At the SevenNet-0 (machine-learned potential) level, WSi3C4 (P3m1) (+2.25% equibiaxial strain in (0001), other strain components zero) shows an E(ε) − E(0) of 14.91 meV atom⁻¹ and a ⟨σ∥⟩ (tension positive) of 9.081 GPa.
According to SevenNet-0 (machine-learned potential), Mg2ZnO3 (I4/mmm) (+0.8% uniaxial strain along [100]) has an E(ε) − E(0) of 0.406 meV atom⁻¹ and a uniaxial tensile stress (negative in compression) of 1.689 GPa.
At the PET-OMat-S (machine-learned potential) level, SiSn (Fmmm) (-1.2% biaxial strain in the (010) plane) shows an E(ε) − E(0) of 2.710 meV atom⁻¹ and a ⟨σ∥⟩ (tension positive) of -1.234 GPa.
At the PET-OMAD-S (machine-learned potential) level, ordered Zr0.5Ti0.5H (Pmmm) (+2% biaxial strain parallel to (010)) shows an E(ε) − E(0) of 4.245 meV atom⁻¹ and a ⟨σ∥⟩ (tension positive) of 3.062 GPa.